PBEsol ΔSCF on HSE06 geometries run on SiO2 on Si0.75Ge0.25(110) strained to Si, mean line of the regular Si atoms inside the Si0.75Ge0.25 in a stack (remark: one small model of the interface) finished: core-level Si 2p binding energy (from the valence band maximum of Si0.75Ge0.25, calibrated to one measured line) = 99.83 eV
PBEsol on r²SCAN geometries run on β-Si3N4(0001) with 6.0 NH2 and 6.0 NH per nm², then modified (added HCl: 2.7 per nm²), recoil ejection of NH4 from the surface, kick along the outward normal to the group NH4 as a whole, which has no covalent bonds to the surface and whose N lies 1.01 Å below the highest atom, 1.50 nm² cell at 0 K (remark: not checked against measurements; it's an ion on the surface but leaves neutral, so this includes moving an electron) finished: frozen-atom removal energy (to take neutral NH4 far away with every atom frozen) = 5.50 eV
r²SCAN+rVV10 run on otherwise H-terminated Ge(110), reaction GaCl3(g) → GaCl2* + Cl* (dissociative adsorption) at two bonded surface atoms (bare Ge and bare Ge), 1.36 nm² slab cell finished: length of the new Ga-Ge bond in the product = 2.41 Å, length of the new Cl-Ge bond in the product = 2.20 Å
binary-encounter-Bethe (BEB) theory on Hartree-Fock orbitals with an ωB97M-V threshold run on gaseous ZnEt2(OMe2), name: (dimethyl ether)diethylzinc (remark: not checked against measurements) finished: total electron-impact ionization cross section at 10 eV = 0.397 Å², total electron-impact ionization cross section at 12 eV = 1.02 Å², total electron-impact ionization cross section at 15 eV = 2.79 Å², total electron-impact ionization cross section at 20 eV = 7.24 Å², total electron-impact ionization cross section at 30 eV = 14.1 Å², total electron-impact ionization cross section at 50 eV = 20.0 Å²
rev-vdW-DF2 run on dissociation of adsorbed CH₃Br into adsorbed CH₃ and adsorbed Br on the Si-terminated (021) surface of C49-TiSi₂ (indexed with a < c < b) finished: C-Br distance in the transition state (breaking bond) = 2.62 Å, magnitude of the transition state's imaginary frequency (rigid slab) = 265 cm-1, net Bader charge on the adsorbate in the transition state = -0.47 e, zero-point correction to the forward barrier = -0.08 eV
RPBE run on pseudomorphic Ag film on the bare ZrN(100) surface (remark: the same calculation in r2SCAN+rVV10 missed its lab check on wetting) finished: energy per atom to add monolayer 1 from the unstrained bulk metal (negative if it wets) = 0.45 eV, energy per atom to add monolayer 2 from the unstrained bulk metal = 0.01 eV, energy per atom to add monolayer 3 from the unstrained bulk metal = -0.06 eV, change in surface energy from the first monolayer, against the bulk metal = 0.69 J/m², binding energy per atom of the first monolayer against free atoms (positive if bound) = 1.56 eV
LDA on PBEsol geometries run on IrAl [Pm3̄m], Ir lattice sites left vacant at random, c = 6.1/100 per lattice site, or 12% relative to Ir sites only finished: density of states at the Fermi level = 0.19 states/(eV atom)
r²SCAN+rVV10 run on AlCl₃/H(1 ML, fcc)/Co(0001), non-dissociative adsorption, θ = 1.19 nm⁻² (remark: not checked against measurements) finished: adsorption energy (against half a free Al2Cl6 molecule) = 0.01 eV
B2GP-PLYP-D3(BJ)//ωB97X-D3(BJ) run on the gas-phase dissociative ionization e⁻ + SnOI → SnO + I⁺ + 2 e⁻ (remark: not checked against measurements) finished: thermochemical threshold energy at 0 K = 10.82 eV
detailed balance with unit sticking on r²SCAN+rVV10//rev-vdW-DF2 run on CH₃NH₂ adsorbed on the N/Ti termination of TiN(100) (remark: the same calculation in rev-vdW-DF2 missed its lab check on binding energies) finished: log10 of the desorption rate constant in s⁻¹ (200 °C) = 5.7, log10 of the desorption rate constant in s⁻¹ (300 °C) = 7.5, log10 of the desorption rate constant in s⁻¹ (400 °C) = 8.8
ωB97M-V//ωB97X-D3(BJ) run on the gas-phase dissociation InHI2⁻ → InHI + I⁻ (remark: not checked against measurements) finished: dissociation energy at 0 K = 1.68 eV
transition-state theory on HSE06-D3(BJ)//r²SCAN+rVV10 run on non-crystalline Al₂O₃ with 7.2 surface OH groups per square nanometer, reaction [C2H5S]* + MoO2Cl2 → Cl* + [C2H5S]MoO2Cl at a full inhibitor layer of ethanethiol (bound by EtSH + OH* → C2H5S* + H2O; 4.5 per nm²), 1.11 nm² surface unit cell, gas-phase pressure of 10 Pa (remark: not checked against measurements; one patch of a glass that a learned potential made; the slab has a lower form; with estimated vibrations) finished: log10 of the net rate per site in s⁻¹, ignoring competing reactions (250 °C) = 3.1, log10 of the net rate per site in s⁻¹, ignoring competing reactions (400 °C) = 2.0, log10 of the net rate per site in s⁻¹, ignoring competing reactions (550 °C) = 1.4
HSE06 run on Y-doped polar orthorhombic Hf₀.₅Zr₀.₅O₂ (Pca2₁) with Y on 18.8% of cation sites and charge-compensating vacancies on 4.69% of O sites, unstressed, one Hf₁₃Zr₁₃Y₆O₆₁ special quasi-random structure, single-domain, long axis labelled 1, positive 3 along the polarization relative to the fluorite parent phase (remark: not checked against measurements; the polar phase is strongly distorted; a more distorted form of the stress-free polar phase is lower) finished: elastic constant C44 = 70 GPa, elastic constant C55 = 59 GPa, elastic constant C66 = 85 GPa
r²SCAN run on zinc blende SiGe, carbon interstitial defect, an ordered alloy, charge 0, C2v symmetry finished: mean distance from C to 2 Si neighbours (for the defect's C, 64-site cell, one k-point) = 1.785 Å, net spin moment = 0 μB
PBEsol at r²SCAN's lattice run on Si, complex formed by a nitrogen interstitial defect and a substitutional tin impurity, charge 0, Cs symmetry, local vibrational mode: the highest of 3 finished: harmonic wavenumber (64-site cell, one k-point) = 915 cm-1
PBEsol on r²SCAN geometries run on WN [Pm3̄m], Ruᵢ diffusion (remark: not checked against measurements; a lower path may be missing) finished: migration barrier (in all three dimensions) = 5.07 eV, solution energy at the highest saddle (against bulk Ru) = 6.72 eV